Simulation summary

- YSc4N5 (I4/m), +2% biaxial strain in the (110) plane, other dimensions held: PET-MAD-S 1.6 (machine-learned potential) energy relative to the unstrained structure 12.55 meV/atom, average in-plane stress (tensile positive) 8.039 GPa
- LuBi2O4Cl (P4/mmm), -1.5% biaxial strain in the (001) plane, other dimensions held: PBE (remark: without LO-TO splitting) ω_max(Γ) 551 cm⁻¹
- orthorhombic osmium diselenide (#58): HSEsol computed E_gap 0.98 eV
- orthorhombic ordered FeSe0.75Te0.25 (#25), biaxially strained by +2% in the (001) plane, cell otherwise fixed: SevenNet-l3i5 (machine-learned potential) energy relative to the unstrained structure 6.979 meV/atom, average in-plane stress (tensile positive) 3.396 GPa